Simulation summary

[DFT (PBEsol)] Ti₂RuNi₂Ga₅ intermetallic (P4/mmm) (remark: without LO-TO splitting): ω_max(Γ) = 252 1/cm
[rSCAN] BaZnCu₂P₂ (barium zinc copper phosphide) (P3̄m1): mean density of states in a window of roughly ±0.2 eV centred on E_F = 0.077 states/eV per atom
[HSE06 hybrid DFT] Pb₃STe₂ (P3̄m1): ΔE_f = -0.48 eV atom⁻¹
[GAM] Y2ScInAs4 (I-4m2) (remark: doubtful: it includes the strain energy of another functional's geometry): ΔE_f = -0.48 eV atom⁻¹
[HSE06+BSE] Ge₂ZrF₈ (C2/m), uniaxial strain ε = +1% along [010]: binding energy E_b of the lowest-energy direct exciton = 1.190 eV, optical gap (lowest bright exciton) = 4.523 eV, BSE refractive index at 589 nm = 1.855
[r2SCAN meta-GGA] HgMg₂S₂Te (P3m1), uniaxial strain ε = -0.5% along [0001]: volume = 26.8 Å³ per atom
[r2SCAN meta-GGA] Ag6ZnGa (P-6m2): spectral reflectance at 589 nm = 82.18 %, index of refraction at 589 nm = 0.903, extinction coefficient at 589 nm = 4.079, extinction coefficient at 193 nm = 1.420
[DFT (PBEsol)] TaZr₂Ru₄Ge₂Si₂ (Immm): lowest q = 0 optical phonon frequency ν_opt (minus sign if imaginary) = 75.70 1/cm
[HSE06+D3] C₂₈H₁₄S₂ (P1̄): computed lowest direct band-gap energy E_dir = 2.069 eV, reciprocal of the direction-averaged inverse hole effective mass = 2.392 mₑ
[DFT (PBEsol)] BaCrMoO6 (Cm), on the lattice of CaCrMoO6: computed VBM–CBM gap = 0.00 eV
[DFT (PBEsol)] Cd₄S₃Te (Cmmm): mean density of states in a window of roughly ±0.2 eV centred on E_F = 0.157 states/eV per atom
[HSE06 hybrid DFT] Y₂Cu₂In intermetallic (P4/mbm), uniaxial strain ε = +0.8% along [110]: mean density of states in a window of roughly ±0.2 eV centred on E_F = 0.656 states/eV per atom, energy relative to the unstrained structure = 0.372 meV atom⁻¹, uniaxial stress σ (positive in tension) = 0.553 GPa
[r2SCAN meta-GGA] Mg₂GdAg intermetallic (I4/mmm): B_0 = 50 GPa
[MACE-MPA-0 (machine-learned potential)] CdSn3Se4 (R-3m), R3m order with 25% unlike pairs: modulus of rigidity (Hill average) = 16.85 GPa, modulus of elasticity (Hill average) = 45.37 GPa, elastic constant C11 = 68.92 GPa, elastic constant C12 = 37.48 GPa, elastic constant C13 = 40.66 GPa, elastic constant C33 = 67.26 GPa
[DFT (PBEsol)] Pd₅Al₂ intermetallic (C2/c): spectral reflectance at 589 nm = 59.75 %, index of refraction at 589 nm = 2.228, extinction coefficient at 589 nm = 3.424, index of refraction at 193 nm = 1.548, extinction coefficient at 193 nm = 1.476
[r2SCAN meta-GGA] La₅TiSe₄ (lanthanum titanium selenide) (I4/m): D_calc = 5.910 g/cm3, average nearest-neighbor distance = 3.077 Å, a-axis length = 9.806 Å, lattice constant c = 6.184 Å, mean bond length between the Ti site and its 6 nearest neighbours = 3.078 Å